First-principles data

compound  space group  system  functional  remark  result
the gas-phase dissociative ionization e⁻ + ZnEt(NEtMe) → ZnEt⁺ + NEtMe + 2 e⁻  -  -  PBE0-D3(BJ)//ωB97X-D3(BJ)  not checked against measurements  thermodynamic threshold energy at 0 K 9.77 eV
AlB2-type TaB$_2$  P6/mmm  relaxed using the r2SCAN functional  r2SCAN+SOC  -  areal ballistic conductance for transport normal to the (0001) plane 1.30 ×10¹⁵ S/m²; areal ballistic conductance for transport normal to the (10-10) plane 1.24 ×10¹⁵ S/m²; areal ballistic conductance for transport normal to the (11-20) plane 1.25 ×10¹⁵ S/m²; areal ballistic conductance for transport normal to the (10-11) plane 1.26 ×10¹⁵ S/m²